Calculated properties

Formula, Symmetry, Theory, CIE L*, CIE 1976 a* coordinate, CIE b*, CIELAB chroma C*
InBa2, "I4/mmm, no. 139", r2SCAN, 76, -3, 12, 12